Computed values

Na6MgO4 in P63mc was studied in hybrid DFT (HSE06), where its calculated maximum gap around the Fermi energy equals 3.523 eV and its calculated occupied-unoccupied gap equals 3.523 eV.
Within rev-vdW-DF2, the (001) surface of KSbSe2 in P2/c (18.8 Å film) is found to have a calculated VBM–CBM gap of 1.09 eV.